Calculated properties

Task: estimate the r2SCAN molecular dynamics result for one impact of a neutral 25 eV Cl atom on bare Mo(110) slab (incident along the normal, on a line that passes 0.87 Å from Mo at the top and 0.84 Å from Mo 2.1 Å below the top, slab at 0 K) (remark: not checked against measurements; one trajectory, not a mean).
Answer: final kinetic energy of the scattered Cl atom 6.43 eV, Cl energy retention on reflection 25.7 %, Cl reflection angle (from the surface normal) 37 ° and angle between the incoming and outgoing velocity vectors of the reflected chlorine 143 °

Task: estimate the ωB97M-V//ωB97X-D3(BJ) result for the gas-phase dissociation AsH2(NH2)⁺ → AsH2⁺ + NH2 (remark: not checked against measurements).
Answer: reaction energy for dissociation at 0 K 3.34 eV

Q: What does transition-state theory on rev-vdW-DF2//r2SCAN+rVV10 give for Hf(NO3)4 adsorbed on a full inhibitor layer of bis(dimethylamino)dimethylsilane (bound by SiMe2(NMe2)2 → SiC4H12N* + C2H6N*; 1.3 per nm²) on bare tungsten(110) (surface cell area 1.48 nm²) (remark: not checked against measurements; the adsorbed precursor is ionized, so this holds only at about one per cell; with estimated vibrations)?
A: The Arrhenius E_a for molecular desorption at 250 °C is 0.76 eV, the log10[k_des,mol (s⁻¹)] at 150 °C is 8.5, the log10[k_des,mol (s⁻¹)] at 250 °C is 10.3 and the log10[k_des,mol (s⁻¹)] at 350 °C is 11.5.

Q: What does PBEsol on HSE06 geometries give for N on O's site next to a vacancy of O in beta-Ga2O3 [C2/m] (charge 0, spin 1/2, on the O site with 3 Ga at a mean 1.91 Å and the O site with 4 Ga at a mean 2.01 Å, about Cs symmetry, nucleus: O with 3 Ga at 1.84 to 1.95 Å, 3.25 Å from the atom with the most spin, mean of 2 alike) (remark: this charge is never the stable one)?
A: The isotropic ¹⁷O hyperfine constant A_iso is -16.7 MHz, the ¹⁷O axial hyperfine parameter b with A∥ = a + 2b is -1.61 MHz, the C_Q(¹⁷O) is 4.75 MHz and the atomic spin population (Voronoi partitioning) is 0.021 electrons.